DFT results

With HISS, we obtain for the (110) facet of cubic ZnInSn (F-43m, no. 216) (13.9 Å thick film) a work function of 4.26 eV. With r2SCAN+SOC, we obtain for the (001) facet of monoclinic TaNb2W8 (C2/m, no. 12) (13.7 Å thick film) a work function of 3.88 eV.